DFT results

* gas-phase dissociative electron attachment e⁻ + As(iPr)Cl2 → As(iPr)Cl⁻ + Cl: B2GP-PLYP-D3(BJ)//ωB97X-D3(BJ) (remark: not checked against measurements) thermochemical threshold energy at 0 K 2.01 eV
* ZrCl3⁻ formation by electron attachment to gas-phase ZrCl4 with loss of a neutral chlorine atom: ωB97M-V//ωB97X-D3(BJ) (remark: not checked against measurements; a ground state's spin is unsure) thermochemical threshold energy at 0 K 3.44 eV
* methylated a-SiO2 (SiOCH model) with 2.8 Si-CH3 and 1.4 OH per nm², reaction OH* + nPrCOOH → C4H7O2* + H2O (nPrCOOH = butanoic acid), cell footprint 1.45 nm²: r2SCAN+rVV10 (remark: this method missed its lab check on barriers; one patch of a glass that a learned potential made; the slab may have a lower form) activation barrier (from the adsorbed state) 0.82 eV, transition-state energy (relative to the separated reactants) -0.15 eV
* low-density amorphous structure of InGaZnO4 at 5.24 grams per cubic centimetre, Ga atom (with a share of the trapped electrons; neighbours O at 1.90, 1.90 and 1.93 Å; nearest metal Ga at 2.44 Å; 1.62 Å from the defect) at an O vacancy (charge 0; the missing O was bonded to 2 Ga and 1 Zn; nearest metals Ga at 1.5 Å, Ga at 1.6 Å, Zn at 1.9 Å, Zn at 3.1 Å and Ga at 3.7 Å): r2SCAN ΔSCF (remark: not checked against measurements; a learned potential made the glass) core-level Ga 2p binding-energy shift (relative to its element's mean in the defect-free film) 0.13 eV
* reaction Sc(C2H5)Cp2* → ScCp2* + C2H5* on Al/Sc-terminated Al3Sc(111): r2SCAN+rVV10//rev-vdW-DF2 (remark: this method puts whole depositions too far uphill) reaction energy (each species adsorbed separately) -0.54 eV
* a-In–Ga–Zn–O with cation ratio In:Ga:Zn = 3:1:2, O atom (bonded to 2 In and 2 Zn at 1.94 to 2.22 Å), quenched structure 5, no defects: r2SCAN with semicore states (remark: such values missed their lab check; a learned potential made the glass) quadrupole coupling C_Q of ¹⁷O 3.36 MHz
* EtCOOH adsorbed on bare β-Mo2N(001), adsorbed without dissociation, 0.69/nm²: r2SCAN+rVV10 in VASP (remark: this method missed its lab check; the surface is metastable, as it has a lower form) adsorption energy (negative if bound) -1.98 eV
* Si–O bond cleavage in the low-k organosilicate cluster model Si(CH3)3–OSiH3 by two HF molecules in aqueous solution, explicit solvation by 3 extra waters, 1 molar etchant in preassociated form, direct channel, not via an adduct: r2SCAN-D4/SMD//B3LYP-D4 (remark: this method missed its lab check) Gibbs energy of the reactant complex relative to the separated reactants (25 °C) 23.5 kJ/mol, Gibbs energy of the transition state relative to the separated reactants (Si-F forms, Si-O breaks and 5 H transfers, 25 °C) 84.5 kJ/mol, Gibbs energy of the product complex relative to the separated reactants (25 °C) 16.1 kJ/mol
* β-Si3N4(0001) surface terminated with 6.0 OH nm⁻² and 6.0 NH nm⁻², reaction O-H* + MoCp2H2 → O-MoH(C5H5)2* + H2 (MoCp2H2 = bis(cyclopentadienyl)dihydridomolybdenum), 1.50 nm² surface unit cell, gas-phase pressure of 10 Pa: transition-state theory on optB88-vdW//r2SCAN+rVV10 (remark: r2SCAN+rVV10 missed its lab check on sticking probabilities; the slab has a lower form; with estimated vibrations) Arrhenius activation energy of the reaction from the adsorbed state (250 °C) 1.44 eV, log10 of the rate constant of the reaction from the adsorbed state in s⁻¹ (250 °C) -0.7, log10 of the reverse rate constant in s⁻¹ (250 °C) -0.7, log10 of the reaction probability per collision (250 °C) -9.9
* the gas-phase dissociation (SiMeCl2)2 → SiMeCl2 + SiMeCl2, parent molecule: 1,1,2,2-tetrachloro-1,2-dimethyldisilane: ωB97M-V//ωB97X-D3(BJ) (remark: not checked against measurements) bond dissociation energy at 0 K 3.44 eV
* a 3-atom Sb cluster on Cu(111), lowest form found, unreacted with the surface: r2SCAN+rVV10 (remark: this method missed its lab check) binding energy per atom against isolated adatoms (positive if bound) 0.25 eV, energy to detach one atom as an isolated adatom 0.45 eV, binding energy per atom against free atoms (positive if bound) 3.55 eV
* tetragonal P42/nmc HfO2 with Sr substituting 3.12% of the cation sites and charge-compensating vacancies on 1.56% of the O sites, film constrained in plane to the (111) net of the polar phase, biaxially strained by +2%, own lowest-energy orientation, alloy modeled by one Hf31SrO63 SQS: r2SCAN+rVV10 (remark: this method missed its lab check; the tetragonal cell is distorted, and is tetragonal only on average) energy relative to the polar Pca21 film 21.4 meV per formula unit